[r2SCAN] SrLa5Al8Th2O24 (P-4m2), (112) surface: surface energy = 1.6 J/m2
[r2SCAN] (101̄7) Sr₃Sc₄O₉ surface (R3, No. 146): surface energy = 1.2 J/m2